1. WMo3C4 (Pmm2): DFT (PBEsol) resistivity at 300 K 8 μΩ cm
2. ScAuO3 (Cmmm): r2SCAN meta-GGA mean electron effective mass 3.92 electron masses
3. ZnS (P3m1), +0.8% isotropic strain within the (0001) plane: r2SCAN meta-GGA static dielectric constant 9 [measured: unstrained ZnS (phase not stated): static permittivity = 8.6]
4. Sr2Mg2HfScPd4 (C222): r2SCAN meta-GGA density of states within about 0.2 eV of the Fermi level 0.563 states/eV per atom
5. ordered Ti0.5Hf0.5Ir (P4/mmm): DFT (PBEsol) formation energy -0.9 eV per atom
6. SnCSi (Imm2), -1.2% isotropic strain within the (001) plane: HSE06 hybrid DFT density of states within about 0.2 eV of the Fermi level 0.168 states/eV per atom, energy relative to the unstrained cell 2.514 meV/atom, mean in-plane stress, positive in tension -2.006 GPa
7. PbSnSSe (C2/m): SevenNet-0 (machine-learned potential) lowest optical phonon at the zone centre (negative if imaginary) -65.77 cm⁻¹
8. Ti5NbC2N4 (Amm2): r2SCAN meta-GGA volume 11 Å³ per atom